{"formula": "K3Cu3N2", "sg": "R-3m", "xc": "r2SCAN+rVV10", "volume [Å³/atom]": 17.3}
{"formula": "LiTaN2", "sg": "R-3m", "xc": "r2SCAN+rVV10", "computed band gap [eV]": 1.46}
{"formula": "SrPtSi", "sg": "F-43m", "xc": "r²SCAN", "formation energy [eV/atom]": -0.27}
{"formula": "TlGeClF2", "sg": "P21/m", "xc": "PBE", "net magnetic moment [μB/atom]": 0.00}